According to transition-state theory on HSE06-D3(BJ)//r2SCAN+rVV10, dimethylbis(methylcyclopentadienyl)hafnium adsorbed on a full inhibitor layer of acetylacetone (enol) (bound by Hacac + OH* → C5H7O2* + H2O; 3.3 per nm²), less one molecule per cell, on a-HfO2 slab with 6.7 surface OH per nm² (1.19 nm² surface unit cell) (remark: not checked against measurements; one patch of a glass that a learned potential made; with estimated vibrations) has an Arrhenius E_des for intact molecular desorption at 250 °C of 0.68 eV, a log10 of the rate coefficient for molecular desorption in s⁻¹ at 150 °C of 10.2, a log10 of the rate coefficient for molecular desorption in s⁻¹ at 250 °C of 11.8 and a log10 of the rate coefficient for molecular desorption in s⁻¹ at 350 °C of 12.8.
At the transition-state theory on rev-vdW-DF2//r2SCAN+rVV10 level, the reaction MoCl5 → MoCl4* + Cl* at a full inhibitor layer of phenylphosphonic acid (bound by PhPO3H2 → PC6H6O3* + ½ H2; 4.5 per nm²) on bare TiN(100) (1.78 nm² cell, gas at 10 Pa) (remark: not checked against measurements; each molecule is taken to wait as the bound ion; from a constrained structure, not a true saddle; the adsorbed precursor is ionized, so this holds only at about one per cell; the top may be a constrained point on the way into the layer; with estimated vibrations) shows a common logarithm of the forward reaction rate coefficient (per second, from the adsorbed state) at 400 °C of -2.3 and a log10 of the site-normalized forward reaction rate in s⁻¹ at 400 °C, treating the reaction as irreversible of -4.9.